{"compound": "thermal ALD of ScSi on Sc/Si-terminated ScSi(010) (axes c < a < b) from ScCp2Cl, then SiH3N(CH3)2", "system": "doses: 10 Pa for 2 s then 100 Pa for 10 s, with 5 s purges", "method": "a mean-field microkinetic model on optB88-vdW//rev-vdW-DF2 (worse than guessing on published processes)", "remark": "this model missed its lab check; the model has no silicide that is richer in Si; the model has no sink for the precursor's carbon, so any that stays limits growth; no growth of ScSi, with solid C favoured; that may be false, as this functional puts deposition too far uphill", "net Sc growth per cycle at 100 °C [atoms/nm²]": 0.00, "net Sc growth per cycle at 200 °C [atoms/nm²]": 0.00}